First-principles data

- alpha-magnesium pyrovanadate, Li_Mg defect, Wyck. 4e, frac. coords [0.31, 0.11, 0.18]: r2SCAN with HSE06 band edges PL FWHM (300 K, electron capture, initial charge 0) 0.63 eV